Computed values

hydrogen-passivated silicon (001) 2×1 surface at +1.5% strain parallel to the surface, reaction SiH4(g) + H* → SiH3* + H2(g) (exchange with a surface group; the molecule's Si atom gives one of its own H atoms to the leaving group, and takes the surface's) at a surface Si atom, 2.44 nm² cell / r²SCAN+rVV10 (remark: not checked against measurements) / adsorption energy before reaction (negative if bound) -0.20 eV / reaction energy from separated reactants to separated products -0.17 eV / E(adsorbed products) − E(separated reactants), before desorption -0.19 eV / product desorption energy 0.02 eV